DFT results

Sc5Zr3 (space group No. 31) by DFT (r2SCAN) → Sc 3d orbital occupancy per atom 1.8, occupied Sc 3d band centre relative to EF -0.93 eV, Zr 4d orbital occupancy per atom 3.2, occupied Zr 4d band centre relative to EF -1.12 eV
NiNb4S8 (space group P63/mmc) by DFT (r2SCAN) → Ni 3d orbital occupancy per atom 8.5, occupied Ni 3d band centre relative to EF -2.88 eV, Nb 4d orbital occupancy per atom 4.1, S 3p orbital occupancy per atom 4.4, occupied S 3p band centre relative to EF -3.66 eV
Ni8AlGe2 (space group No. 12) by DFT (r2SCAN) → Ge 4p orbital occupancy per atom 3.1, occupied Ge 4p band centre relative to EF -4.76 eV
La2Au6Ge3 (space group No. 189) by DFT (r2SCAN) → Ge 4s orbital occupancy per atom 1.5, occupied Ge 4s band centre relative to EF -9.19 eV, Ge 4p orbital occupancy per atom 3.1, occupied Ge 4p band centre relative to EF -3.67 eV
C10H7BrClNO (space group P-1) by r2SCAN+rVV10 → C 2p orbital occupancy per atom 2.7, mean energy of the filled carbon 2p states measured from the valence band edge -5.24 eV, H 1s orbital occupancy per atom 0.7, mean energy of the filled hydrogen 1s states measured from the valence band edge -6.14 eV, O 2p orbital occupancy per atom 4.3, mean energy of the filled oxygen 2p states measured from the valence band edge -6.09 eV
WMo2Te2Se4 (space group No. 156) by r2SCAN+rVV10 → Te 5p orbital occupancy per atom 4.0, mean energy of the filled tellurium 5p states measured from the valence band edge -3.18 eV, Se 4p orbital occupancy per atom 4.2, mean energy of the filled selenium 4p states measured from the valence band edge -3.85 eV
VO2 (space group No. 9) by r2SCAN+U → V 3d orbital occupancy per atom 2.9, mean energy of the filled vanadium 3d states measured from the valence band edge -3.77 eV, O 2p orbital occupancy per atom 4.9, mean energy of the filled oxygen 2p states measured from the valence band edge -4.14 eV
Y6Ir2AuTe3 (space group No. 12) by r2SCAN+rVV10 → Te 5s orbital occupancy per atom 1.7, occupied Te 5s band centre relative to EF -11.77 eV, Te 5p orbital occupancy per atom 4.6, occupied Te 5p band centre relative to EF -3.34 eV